Calculated properties

r²SCAN gives HfTa5C4 in #12 a mean interband ε2 from 800 to 2500 nm of 31.
r²SCAN predicts that BaFe4Sb12 in #204 has a states at the Fermi level of 0.33 per eV per atom.